Simulation summary

When a two-dimensional structure of ordered Al0.5Ga0.5Se is calculated with LAK (remark: doubtful: it includes the strain energy of another functional's geometry), the mixing energy relative to isostructural GaSe and AlSe sheets is -17.05 meV/atom.
We ran PBE on a two-dimensional structure of AlGa5Se6 (remark: doubtful: the cell and its end members may not have kept one structure) and found that its mixing energy relative to isostructural GaSe and AlSe sheets is -3.679 meV/atom.